Simulation summary

Task: estimate the DFT (PBEsol) result for a (100)-cut slab of CePd₂Si₂ (thickness ~8 Å, La replacing the outermost Ce atoms).
Answer: mean distance to the nearest neighbour 2.521 Å, height between the outermost atoms 6.362 Å and distance from a replaced site to the nearest atom of the rest of the film 3.160 Å

Task: estimate the DFT (PBEsol) result for a (101)-cut slab of SbSc₂ (thickness ~7 Å, Lu replacing the outermost Sc atoms).
Answer: mean distance to the nearest neighbour 2.949 Å, height between the outermost atoms 6.396 Å and distance from a replaced site to the nearest atom of the rest of the film 2.876 Å

Q: What does PET-MAD-S 1.6+D3(BJ) (machine-learned potential) give for SrAuBiSe3 (space group P21/m)?
A: The volume is 26.0 Å³ per atom.

Task: estimate the DFT (r2SCAN) result for a 2D slab of MoS₃SeW.
Answer: calculated band gap 1.76 eV